Simulation summary

Q: What does DFT (LDA) give for the P21/c monoclinic phase of ZrO₂ with Ba dopants at 6.25% of cation sites and charge-neutralizing O vacancies at 3.12% of sites (clamped to the polar phase's (111) plane at +2% biaxial strain, in its own lowest orientation, one quasi-random Zr30Ba2O62 cell) (remark: not checked against measurements; the polar phase is strongly distorted)?
A: The energy relative to the polar o-phase (Pca2_1) film is 1.3 meV per formula unit.

Q: What does DFT (LDA) give for Sn-doped tetragonal HfO₂ (P42/nmc) with 6.25% of the cation sites substituted (clamped to the polar phase's (111) plane at +2% biaxial strain, in its own lowest orientation, one quasi-random Hf30Sn2O64 cell) (remark: the same calculation in r2SCAN+rVV10 missed its lab check; the tetragonal cell is distorted, and is tetragonal only on average)?
A: The energy relative to the polar o-phase (Pca2_1) film is 40.9 meV per formula unit.

Q: What does DFT-PBEsol give for the orthorhombic antipolar polymorph of Hf₀.₅Zr₀.₅O₂ with Pbca symmetry (clamped to the polar phase's (101) plane at +2% biaxial strain, in its own lowest orientation, one quasi-random Hf16Zr16O64 cell) (remark: not checked against measurements)?
A: The energy relative to the polar o-phase (Pca2_1) film is -5.4 meV per formula unit.

Q: What does r2SCAN+rVV10 give for Hf₀.₅Zr₀.₅O₂ + 12.5 at.% Ti (cation basis), orthorhombic Pbca, antipolar (clamped to the polar phase's (001) plane at -2% biaxial strain, in its own lowest orientation, one quasi-random Hf14Zr14Ti4O64 cell) (remark: not checked against measurements)?
A: The energy relative to the polar o-phase (Pca2_1) film is -33.2 meV per formula unit.

Task: estimate the r2SCAN+rVV10 result for the P21/c monoclinic phase of Hf₀.₅Zr₀.₅O₂ with Be dopants at 3.12% of cation sites and charge-neutralizing O vacancies at 1.56% of sites (clamped to the polar phase's (001) plane at +2% biaxial strain, in its own lowest orientation, one quasi-random Zr16Hf15BeO63 cell) (remark: not checked against measurements).
Answer: energy relative to the polar o-phase (Pca2_1) film -71.2 meV per formula unit

Q: What does HSE06 on r2SCAN+rVV10 geometries give for Ca-substituted polar orthorhombic ZrO₂ with Ca on 6.25% of cation sites and 3.12% of the O sites vacant to compensate it (clamped to the polar phase's (111) plane at 0% biaxial strain, in its own lowest orientation, one quasi-random Zr30Ca2O62 cell) (remark: not checked against measurements; the polar phase is strongly distorted; the best-oriented polar phase is strongly distorted)?
A: The energy relative to the polar o-phase (Pca2_1) film is 0.0 meV per formula unit.

Q: What does DFT-PBEsol give for antipolar Pbca-Hf₀.₅Zr₀.₅O₂ with 3.12% O-site vacancies that are not charge-compensated (clamped to the polar phase's (111) plane at 0% biaxial strain, in its own lowest orientation, one quasi-random Hf16Zr16O62 cell) (remark: not checked against measurements)?
A: The energy relative to the polar o-phase (Pca2_1) film is -15.8 meV per formula unit.

Task: estimate the HSE06 on r2SCAN+rVV10 geometries result for tetragonal (P42/nmc) HfO2 with Ca on 6.25% of the cation sites and compensating vacancies on 3.12% of the O sites (clamped to the polar phase's (111) plane at +2% biaxial strain, in its own lowest orientation, one quasi-random Hf30Ca2O62 cell) (remark: the same calculation in r2SCAN+rVV10 missed its lab check; the tetragonal cell is distorted, and is tetragonal only on average).
Answer: energy relative to the polar o-phase (Pca2_1) film -13.0 meV per formula unit

Q: What does DFT-r2SCAN give for polar orthorhombic (Pca21) HfO2 with Er on 6.25% of the cation sites and compensating vacancies on 1.56% of the O sites (clamped to the polar phase's (001) plane at 0% biaxial strain, in its own lowest orientation, one quasi-random Hf30Er2O63 cell) (remark: not checked against measurements)?
A: The energy relative to the polar o-phase (Pca2_1) film is 0.0 meV per formula unit.

Q: What does DFT (LDA) give for aluminum and niobium co-doped HfO₂, antipolar orthorhombic phase (Pbca), at 6.25% and 6.25% of cation sites, respectively (clamped to the polar phase's (001) plane at -2% biaxial strain, in its own lowest orientation, one quasi-random Hf28Al2Nb2O64 cell) (remark: not checked against measurements)?
A: The energy relative to the polar o-phase (Pca2_1) film is -23.3 meV per formula unit.

Q: What does DFT (LDA) give for vacancy-compensated Mg-doped HfO₂ in the antipolar Pbca structure, 6.25% Mg on cation sites, 3.12% V_O on O sites (clamped to the polar phase's (111) plane at -2% biaxial strain, in its own lowest orientation, one quasi-random Hf30Mg2O62 cell) (remark: not checked against measurements)?
A: The energy relative to the polar o-phase (Pca2_1) film is -25.3 meV per formula unit.

Task: estimate the DFT (LDA) result for monoclinic (P21/c) ZrO2 with N on 3.12% of the anion sites and compensating vacancies on 1.56% of the O sites (clamped to the polar phase's (001) plane at +2% biaxial strain, in its own lowest orientation, Zr32O61N2 cell) (remark: not checked against measurements).
Answer: energy relative to the polar o-phase (Pca2_1) film -77.5 meV per formula unit

Task: estimate the DFT-PBEsol result for Sn-substituted Hf₀.₅Zr₀.₅O₂ (monoclinic, P21/c) with a Sn cation fraction of 6.25% (clamped to the polar phase's (111) plane at 0% biaxial strain, in its own lowest orientation, one quasi-random Hf15Zr15Sn2O64 cell) (remark: not checked against measurements; the monoclinic phase is strongly distorted).
Answer: energy relative to the polar o-phase (Pca2_1) film 24.0 meV per formula unit

Q: What does DFT-PBEsol give for Zn-substituted polar orthorhombic Hf₀.₅Zr₀.₅O₂ with Zn on 3.12% of cation sites and 1.56% of the O sites vacant to compensate it (clamped to the polar phase's (001) plane at 0% biaxial strain, in its own lowest orientation, one quasi-random Zr16Hf15ZnO63 cell) (remark: not checked against measurements)?
A: The energy relative to the polar o-phase (Pca2_1) film is 0.0 meV per formula unit.

Q: What does DFT-r2SCAN give for Ti-substituted HfO₂ (monoclinic, P21/c) with a Ti cation fraction of 12.5% (clamped to the polar phase's (111) plane at -2% biaxial strain, in its own lowest orientation, one quasi-random Hf28Ti4O64 cell) (remark: not checked against measurements; the monoclinic phase is strongly distorted)?
A: The energy relative to the polar o-phase (Pca2_1) film is -26.9 meV per formula unit.

Task: estimate the HSE06 on r2SCAN+rVV10 geometries result for the P21/c monoclinic phase of HfO₂ with Y dopants at 6.25% of cation sites and charge-neutralizing O vacancies at 1.56% of sites (clamped to the polar phase's (001) plane at +1% biaxial strain, in its own lowest orientation, one quasi-random Hf30Y2O63 cell) (remark: not checked against measurements).
Answer: energy relative to the polar o-phase (Pca2_1) film -51.0 meV per formula unit

Task: estimate the HSE06 on r2SCAN+rVV10 geometries result for antipolar Pbca-ZrO₂ with 1.56% O-site vacancies that are not charge-compensated (clamped to the polar phase's (111) plane at +2% biaxial strain, in its own lowest orientation, Zr32O63 cell) (remark: not checked against measurements).
Answer: energy relative to the polar o-phase (Pca2_1) film 3.9 meV per formula unit

Q: What does HSE06 on r2SCAN+rVV10 geometries give for t-phase HfO₂ (P42/nmc) with 6.25% Sc (cation-site basis) and 1.56% compensating O vacancies (O-site basis) (clamped to the polar phase's (111) plane at +3% biaxial strain, in its own lowest orientation, one quasi-random Hf30Sc2O63 cell) (remark: the same calculation in r2SCAN+rVV10 missed its lab check; the tetragonal cell is distorted, and is tetragonal only on average)?
A: The energy relative to the polar o-phase (Pca2_1) film is 5.6 meV per formula unit.

Q: What does DFT (LDA) give for Be-substituted polar orthorhombic ZrO₂ with Be on 3.12% of cation sites and 1.56% of the O sites vacant to compensate it (clamped to the polar phase's (111) plane at -2% biaxial strain, in its own lowest orientation, one quasi-random Zr31BeO63 cell) (remark: not checked against measurements)?
A: The energy relative to the polar o-phase (Pca2_1) film is 0.0 meV per formula unit.

Task: estimate the r2SCAN+rVV10 result for monoclinic (P21/c) Hf0.5Zr0.5O2 with Sr on 3.12% of the cation sites and compensating vacancies on 1.56% of the O sites (clamped to the polar phase's (001) plane at -3% biaxial strain, in its own lowest orientation, one quasi-random Zr16Hf15SrO63 cell) (remark: not checked against measurements).
Answer: energy relative to the polar o-phase (Pca2_1) film -15.9 meV per formula unit

Q: What does r2SCAN+rVV10 give for tetragonal (P42/nmc) ZrO2 with Mg on 6.25% of the cation sites and compensating vacancies on 3.12% of the O sites (clamped to the polar phase's (001) plane at +2% biaxial strain, in its own lowest orientation, one quasi-random Zr30Mg2O62 cell) (remark: this method missed its lab check; the tetragonal cell is distorted, and is tetragonal only on average)?
A: The energy relative to the polar o-phase (Pca2_1) film is 2.7 meV per formula unit.

Task: estimate the DFT-PBEsol result for t-phase HfO₂ (P42/nmc) with 12.5% Al (cation-site basis) and 3.12% compensating O vacancies (O-site basis) (clamped to the polar phase's (111) plane at -2% biaxial strain, in its own lowest orientation, one quasi-random Hf28Al4O62 cell) (remark: the same calculation in r2SCAN+rVV10 missed its lab check; a more distorted form of the stress-free polar phase is lower; the tetragonal cell is distorted, and is tetragonal only on average).
Answer: energy relative to the polar o-phase (Pca2_1) film -68.7 meV per formula unit

Task: estimate the DFT-PBEsol result for vacancy-compensated Gd-doped HfO₂ in the antipolar Pbca structure, 6.25% Gd on cation sites, 1.56% V_O on O sites (clamped to the polar phase's (111) plane at -1% biaxial strain, in its own lowest orientation, one quasi-random Hf30Gd2O63 cell) (remark: not checked against measurements).
Answer: energy relative to the polar o-phase (Pca2_1) film -11.7 meV per formula unit